First-principles data

Task: estimate the HSE06 result for Snᵢ migration in cubic boron nitride (F4̄3m) (zinc-blende, doubly positive).
Answer: E_m (3D) 7.03 eV

Task: estimate the r2SCAN result for Geᵢ migration in zirconia (monoclinic, net charge 0) (remark: this method missed its lab check).
Answer: energy barrier for diffusion within the (1 0 0) plane 2.63 eV

Task: estimate the RPA+ on HSE06's orbitals result for Sᵢ migration in aluminum nitride (wurtzite, net charge 0) (remark: this method missed its lab check).
Answer: E_m (3D) 1.38 eV

Task: estimate the RPA+ on r²SCAN's orbitals result for Mn migration by the interstitial mechanism in TiO2 (anatase, charge +3, unpaired electrons: 4) (remark: this method missed its lab check).
Answer: E_m (3D) 0.99 eV

Q: What does RPA+ on HSE06's orbitals give for Snᵢ migration in ordered Si₀.₅Ge₀.₅ (ordered zinc-blende, doubly positive) (remark: In r2SCAN, at the highest saddle, a mostly empty level lies below the host's valence edge, so the defect may not quite hold this charge there; At the highest saddle the closed shell isn't the lowest electronic state; HSE06's gap at that k-point is only 0.46 eV in one structure, and the RPA is unsure at small gaps; The program warned of gap_may_close)?
A: The E_m (3D) is 1.63 eV.

Task: estimate the r2SCAN result for Pᵢ migration in silicon carbide (3C, triply positive) (remark: In r2SCAN a form with the displaced host atom further from the guest, or the host further rearranged, lies up to 0.5 eV below the lowest compact form; this method missed its lab check).
Answer: E_m (3D) 1.73 eV

Q: What does r2SCAN give for N migration by the vacancy mechanism in In2O3 (Ia-3) (bixbyite, on O's site, paired with a vacancy of O, charge +1)?
A: The E_m (3D) is 1.66 eV and the max. E_TS over solute jumps is 1.40 eV.

Q: What does RPA+ on r²SCAN's orbitals give for Pᵢ migration in hafnium silicate (zircon-type, net charge +5) (remark: r2SCAN's barrier changed by -0.31 eV from the smaller supercell to the larger, so it may not be converged in the cell's size; In r2SCAN a form with the displaced host atom further from the guest, or the host further rearranged, lies up to 0.6 eV below the lowest compact form; this method missed its lab check)?
A: The [0 0 1] migration barrier is 1.45 eV.

Q: What does r2SCAN give for C migration by the interstitial mechanism in Sc2O3 (bixbyite, charge +4) (remark: this method missed its lab check)?
A: The E_m (3D) is 1.92 eV.

Task: estimate the RPA+ on HSE06's orbitals result for Agᵢ migration in silicon (diamond-cubic, singly positive).
Answer: E_m (3D) 0.40 eV

Q: What does HSE06 give for F migration by the interstitial mechanism in MoS2 (bulk 2H, charge -1) (remark: r2SCAN's barrier changed by -0.11 eV from the smaller supercell to the larger, so it may not be converged in the cell's size; this method missed its lab check)?
A: The energy barrier for diffusion within the (0 0 1) plane is 1.10 eV.

Q: What does r2SCAN give for Ti migration by the vacancy mechanism in CaF2 (Fm-3m) (fluorite-type, on Ca's site, paired with a vacancy of Ca, charge 0)?
A: The E_m (3D) is 1.59 eV.

Q: What does r2SCAN give for Oᵢ migration in yttrium fluoride (orthorhombic, net charge 0) (remark: this method missed its lab check)?
A: The E_m (3D) is 0.74 eV.

Task: estimate the RPA+ on r²SCAN's orbitals result for F migration by the vacancy mechanism in YOF (rhombohedral, charge +1) (remark: not checked against measurements).
Answer: migration energy for a nearest-neighbour jump of 2.58 Å 0.13 eV

Q: What does HSE06 give for Caᵢ migration in carbon (diamond-cubic, doubly positive, unpaired electrons: 2) (remark: In r2SCAN a form with the displaced host atom further from the guest, or the host further rearranged, lies up to 0.6 eV below the lowest compact form; If the spin changes on the way, to 0 unpaired electrons, the barrier in r2SCAN could be as low as 2.29 eV, or lower if opposite spins part; If the spin changes on the way, to 0 unpaired electrons, the barrier in HSE06 could be as low as 2.50 eV, or lower if opposite spins part; r2SCAN's value in the smaller cell, where this and the later corrections are taken, differs from the larger cell's by 0.33 eV)?
A: The E_m (3D) is 2.71 eV.

Q: What does r²SCAN on a learned potential's paths give for germanium vacancy hopping in TiSi2-type titanium digermanide (path: the easiest)?
A: The migration energy ΔE_m is 0.22 eV.

Task: estimate the r2SCAN result for Agᵢ migration in monoclinic hafnium oxide (P2₁/c) (monoclinic, doubly positive, unpaired electrons: 1).
Answer: migration energy barrier E_m parallel to the (1 0 0) plane 2.83 eV and upper-bound estimate of the three-dimensional migration energy barrier 2.97 eV

Q: What does RPA+ on HSE06's orbitals give for interstitial vanadium diffusion in germanium (diamond-cubic, doubly positive, unpaired electrons: 3) (remark: The program warned of gap_may_close)?
A: The E_m (3D) is 1.04 eV.

Q: What does RPA+ on r²SCAN's orbitals give for v_Al-mediated Mg_Al diffusion in alumina (θ-phase, net charge -4) (remark: this method missed its lab check)?
A: The [0 1 0] migration barrier is 2.71 eV.

Q: What does HSE06 give for v_Ga-mediated Mg_Ga diffusion in hexagonal gallium nitride (P6₃mc) (wurtzite, net charge -4) (remark: The guest and the vacancy have formal charges of one sign, so they may repel, and be kept together only by the definition)?
A: The migration energy barrier E_m parallel to the (0 0 1) plane is 2.29 eV and the max. E_TS over solute jumps is 1.90 eV.

Task: estimate the HSE06 result for oxygen vacancy hopping in magnesium oxide (rock-salt, doubly positive) (remark: not checked against measurements).
Answer: migration energy for a nearest-neighbour jump of 2.97 Å 2.14 eV

Task: estimate the r²SCAN on a learned potential's paths result for copper vacancy hopping in stannite Cu₂CoSiS₄ (ion charge: 1, path: the easiest).
Answer: migration energy ΔE_m 0.89 eV

Task: estimate the HSE06 result for Pdᵢ migration in trigonal silica (P3₂21) (α-quartz, singly positive, unpaired electrons: 1).
Answer: [0 0 1] migration barrier 0.39 eV

Q: What does r²SCAN on a learned potential's paths give for nitrogen vacancy hopping in rock-salt zirconium nitride (Fm3̄m) (path: the easiest)?
A: The migration energy ΔE_m is 3.35 eV.

Task: estimate the r²SCAN on a learned potential's paths result for sulfur vacancy hopping in tetragonal S4 V5 (I4/m) (path: the easiest).
Answer: migration energy ΔE_m 2.03 eV

Task: estimate the RPA+ on r²SCAN's orbitals result for Ti migration by the interstitial mechanism in GaAs (zinc-blende, charge +2, unpaired electrons: 2).
Answer: E_m (3D) 1.35 eV

Task: estimate the r2SCAN result for Hfᵢ migration in gallium phosphide (zinc-blende, net charge +4).
Answer: E_m (3D) 2.31 eV

Task: estimate the CCSD(T) embedded in RPA+ result for Oᵢ migration in indium phosphide (zinc-blende, net charge 0) (remark: The region's orbitals weren't clearly set apart from the rest in both structures, so the two regions may not be alike).
Answer: E_m (3D) 2.31 eV

Task: estimate the HSE06 on a learned potential's paths result for Li migration by the interstitial mechanism in LiBr·H2O (Cmcm) (charge: 1, path: the easiest).
Answer: migration energy ΔE_m 0.23 eV

Task: estimate the HSE06 result for Geᵢ migration in tetragonal tin dioxide (P4₂/mnm) (rutile, net charge +4).
Answer: [0 0 1] migration barrier 0.40 eV

Q: What does r2SCAN give for Li migration by the interstitial mechanism in WSe2 (P63/mmc) (bulk 2H, charge +1)?
A: The migration energy barrier E_m parallel to the (0 0 1) plane is 0.52 eV.

Q: What does RPA+ on HSE06's orbitals give for v_Zn-mediated Li_Zn diffusion in zinc oxide (wurtzite, triply negative) (remark: The guest and the vacancy have formal charges of one sign, so they may repel, and be kept together only by the definition; this method missed its lab check)?
A: The energy barrier for diffusion within the (0 0 1) plane is 1.10 eV.